We ran DFT-r2SCAN on tetragonal Hg<sub>2</sub>Pd<sub>5</sub>Y (I4/mmm) and found that its mass density is 12.15 g/cm3, its signed distance to the hull of all other phases (positive above) is 31 meV per atom, its cohesive energy is 3.72 eV atom⁻¹ and its DOS at the Fermi level is 0.41 per eV per atom.
We ran r2SCAN+rVV10 on monoclinic BaB<sub>2</sub>F<sub>8</sub> (C2/m) and found that its mass density is 3.83 g/cm3, its signed distance to the hull of all other phases (positive above) is -91 meV per atom and its cohesive energy is 5.53 eV atom⁻¹.
When tetragonal ordered Hg<sub>0.5</sub>Cd<sub>0.25</sub>Zn<sub>0.25</sub>S (I-42m) is calculated with r2SCAN+rVV10, the mass density is 6.19 g/cm3, the signed distance to the hull of all other phases (positive above) is 29 meV per atom and the cohesive energy is 2.63 eV atom⁻¹.
When monoclinic Ti<sub>8</sub>CN<sub>2</sub> (C2/m) is calculated with DFT-r2SCAN, the mass density is 4.68 g/cm3, the signed distance to the hull of all other phases (positive above) is 86 meV per atom, the cohesive energy is 5.89 eV atom⁻¹ and the DOS at the Fermi level is 0.40 per eV per atom.
We ran r2SCAN+U on orthorhombic MoNa<sub>3</sub>O<sub>4</sub> (Pmn2<sub>1</sub>) and found that its mass density is 3.07 g/cm3 and its signed distance to the hull of all other phases (positive above) is 60 meV per atom.
We ran r2SCAN+D4 on GeCl (R-3m) and found that its mass density is 3.17 g/cm3 and its signed distance to the hull of all other phases (positive above) is 49 meV per atom.
When cubic Sr<sub>2</sub>Ge (Fm-3m) is calculated with DFT-r2SCAN, the mass density is 3.68 g/cm3, the signed distance to the hull of all other phases (positive above) is 7 meV per atom and the cohesive energy is 3.13 eV atom⁻¹.
When cubic Cd<sub>4</sub>OS<sub>3</sub> (P-43m) is calculated with DFT-r2SCAN, the mass density is 5.13 g/cm3, the signed distance to the hull of all other phases (positive above) is 68 meV per atom and the cohesive energy is 2.85 eV atom⁻¹.
When orthorhombic YLiB (Cmcm) is calculated with DFT-r2SCAN, the mass density is 3.08 g/cm3, the signed distance to the hull of all other phases (positive above) is 24 meV per atom, the cohesive energy is 4.25 eV atom⁻¹ and the DOS at the Fermi level is 0.56 per eV per atom.
When Cu2Co(AsO4)2 (P-1) is calculated with r2SCAN+U, the mass density is 4.98 g/cm3 and the signed distance to the hull of all other phases (positive above) is 32 meV per atom.
When rhombohedral Ti<sub>3</sub>ScN<sub>4</sub> (R-3m) is calculated with DFT-r2SCAN, the mass density is 5.14 g/cm3, the signed distance to the hull of all other phases (positive above) is 3 meV per atom, the cohesive energy is 6.66 eV atom⁻¹ and the DOS at the Fermi level is 0.34 per eV per atom.
When forsterite (Mg<sub>2</sub>SiO<sub>4</sub>) (Pnma) is calculated with DFT-r2SCAN, the mass density is 3.25 g/cm3, the signed distance to the hull of all other phases (positive above) is -27 meV per atom and the cohesive energy is 5.85 eV atom⁻¹. When Mg2SiO4 (Pnma) is measured, the density is 3.222 g/cm³ (300 K).
We ran DFT-r2SCAN on monoclinic NbMg<sub>2</sub>N<sub>3</sub> (C2/c) and found that its mass density is 4.14 g/cm3, its signed distance to the hull of all other phases (positive above) is -165 meV per atom and its cohesive energy is 5.28 eV atom⁻¹.
We ran DFT-r2SCAN on orthorhombic Zn<sub>2</sub>MgTe<sub>3</sub> (Cmc2<sub>1</sub>) and found that its mass density is 4.91 g/cm3, its signed distance to the hull of all other phases (positive above) is 14 meV per atom and its cohesive energy is 2.63 eV atom⁻¹.
We ran r2SCAN+U+rVV10 on Sr2CoSbO6 (C2/m) and found that its mass density is 6.12 g/cm3 and its signed distance to the hull of all other phases (positive above) is -7 meV per atom.
We ran DFT-r2SCAN on orthorhombic HfCaO<sub>3</sub> (Pnma) and found that its mass density is 6.99 g/cm3, its signed distance to the hull of all other phases (positive above) is -38 meV per atom and its cohesive energy is 7.07 eV atom⁻¹.
When orthorhombic Mo<sub>3</sub>W<sub>2</sub>Si<sub>3</sub> (Ibam) is calculated with DFT-r2SCAN, the mass density is 10.79 g/cm3, the signed distance to the hull of all other phases (positive above) is 18 meV per atom, the cohesive energy is 6.16 eV atom⁻¹ and the DOS at the Fermi level is 0.47 per eV per atom.
When tetragonal Y<sub>4</sub>Te<sub>7</sub> (P-42m) is calculated with DFT-r2SCAN, the mass density is 6.20 g/cm3, the signed distance to the hull of all other phases (positive above) is 63 meV per atom, the cohesive energy is 4.43 eV atom⁻¹ and the DOS at the Fermi level is 0.14 per eV per atom.
When tetragonal Ti<sub>5</sub>Te<sub>4</sub> (I4/m) is calculated with DFT-PBEsol, the mass density is 6.70 g/cm3, the signed distance to the hull of all other phases (positive above) is -76 meV per atom and the DOS at the Fermi level is 0.75 per eV per atom.
When tetragonal Zn<sub>5</sub>Pd<sub>3</sub> (P4/mmm) is calculated with DFT-r2SCAN, the mass density is 9.61 g/cm3, the signed distance to the hull of all other phases (positive above) is 43 meV per atom, the cohesive energy is 2.90 eV atom⁻¹ and the DOS at the Fermi level is 0.29 per eV per atom.
When monoclinic BeHg<sub>2</sub>Te<sub>3</sub> (Cc) is calculated with r2SCAN+rVV10, the mass density is 7.33 g/cm3, the signed distance to the hull of all other phases (positive above) is 17 meV per atom and the cohesive energy is 2.37 eV atom⁻¹.
When orthorhombic SnZn<sub>3</sub>Cs<sub>2</sub>P<sub>4</sub> (C222) is calculated with r2SCAN+rVV10, the mass density is 4.68 g/cm3, the signed distance to the hull of all other phases (positive above) is 19 meV per atom and the cohesive energy is 2.85 eV atom⁻¹.
We ran r2SCAN+rVV10 on tetragonal ZrSrN<sub>2</sub> (P4/nmm) and found that its mass density is 5.08 g/cm3, its signed distance to the hull of all other phases (positive above) is 19 meV per atom and its cohesive energy is 5.98 eV atom⁻¹.
We ran DFT-r2SCAN on Y3Ir (Pnma) and found that its mass density is 7.01 g/cm3, its signed distance to the hull of all other phases (positive above) is 2 meV per atom, its cohesive energy is 5.47 eV atom⁻¹ and its DOS at the Fermi level is 0.98 per eV per atom.